Compound, Symmetry, Case, Method, Remark, Result
tetragonal YOF, -, -, TASK, -, calculated excess of the least direct gap over the band gap in TASK 0.18 eV
orthorhombic AlSiCN, "Pmn21, No. 31", temperature: 300, r2SCAN+rVV10, -, lattice thermal conductivity in its best direction at 300 K by the Boltzmann equation in r2SCAN 303.07 W/(m K); mean lattice thermal conductivity with one isotope of each element at 300 K by the Boltzmann equation in r2SCAN 269.38 W/(m K); share of the heat-carrying phonons' scattering that is by four-phonon collisions at 300 K by the Boltzmann equation in r2SCAN 1.6 %; free path beyond which half of the heat is carried at 300 K by the Boltzmann equation in r2SCAN 455.3 nm; lattice thermal conductivity along a at 300 K by the Boltzmann equation in r2SCAN 303.07 W/(m K); lattice thermal conductivity along b at 300 K by the Boltzmann equation in r2SCAN 243.50 W/(m K)
monoclinic Gd2Cl3, "C2/m, No. 12", -, DFT (r2SCAN), -, formation energy -2.13 eV/atom
monoclinic CsPO3, "P21/c, No. 14", -, r2SCAN+rVV10, -, volume 18.1 Å³/atom
orthorhombic MgGeN2, "Pna21, No. 33", -, G₀W₀@r2SCAN, -, "calculated excess of the least direct gap over the band gap by G0W0, before the exciton 0.00 eV"
monoclinic Sc4GeSe3, "C2/m, No. 12", -, "r2SCAN, for the best-conducting or the mean polarisation", above a zero of ε1 at 1.32 eV that is too damped to count, energy of the lowest plasmon for the best-conducting or the mean polarisation 17.97 eV
cubic Dy3SnC, "Pm-3m, No. 221", -, DFT (r2SCAN), -, phonon-limited resistivity at 300 K along the best direction in r2SCAN 33.99 μΩ cm
alpha-CaAlF5, -, -, DFT (r2SCAN), -, bulk modulus 86 GPa
LiAlTe2, I-42d, -, HSEsol, -, net magnetic moment 0.00 μB/atom
monoclinic La2Mn2Si2N, "C2/m, No. 12", -, DFT (r2SCAN), -, largest atomic moment 3.02 μB; magnetisation 0.00 T; size of the spin polarisation at Fermi level 0.00 %; lead of parallel spins over the best other order -138 meV per magnetic atom
rhombohedral Sb4Se3, "R-3m, No. 166", -, r2SCAN+rVV10, -, density 6.04 g/cm³; energy above competing phases 21 meV/atom; cohesive energy 2.94 eV/atom; states at Fermi level 0.02 per eV per atom
rhombohedral Cd4TeS3, "R3m, No. 160", -, r2SCAN+rVV10, -, density 5.14 g/cm³; energy above competing phases 39 meV/atom; cohesive energy 2.81 eV/atom
monoclinic Mg2V3O8, "C2/m, No. 12", -, r2SCAN+U, -, largest atomic moment 0.81 μB; magnetisation 0.00 T; lead of parallel spins over the best other order -30 meV per magnetic atom
trigonal V3SCl7, "P3m1, No. 156", -, r2SCAN+rVV10, -, net magnetic moment 0.00 μB/atom
tetragonal YScMg6, "P4/mmm, No. 123", -, DFT (r2SCAN), -, density 2.47 g/cm³; energy above competing phases 5 meV/atom; states at Fermi level 0.49 per eV per atom
M'-type YTaO4, -, -, strained cells' stresses (r2SCAN), -, "longitudinal modulus, as AMSET was given it 257 GPa"